Simulation summary

- Cr1 Ni10 W1 (#8): DFT (PBEsol) ΔHf 0.00 eV atom⁻¹